First-principles data

Compound  Symmetry  System  Theory  Remark  Franck–Condon energy EFC in final charge state +3, from the ground-state geometry of initial charge state +2 [eV]  Huang–Rhys factor in charge state +3, starting from the geometry of charge state +2  Effective phonon energy at charge +3, +3/+2 configuration coordinate [meV]  Franck–Condon energy EFC in final charge state +2, from the ground-state geometry of initial charge state +3 [eV]  Huang–Rhys factor in charge state +2, starting from the geometry of charge state +3  Effective phonon energy at charge +2, +3/+2 configuration coordinate [meV]
InGaZnO4 (IGZO)  P2/m  Si–N defect pair (Si(Ga)–N(O)), with its cations ordered, on the O site with 2 Ga + 2 Zn neighbours at a mean 2.03 Å, net spin 1 μB at charge +3 and 0 μB at charge +2  DD-r2SCAN  the pair isn't bound at some charges; such values missed their lab check  1.65  51  29  1.82  49  34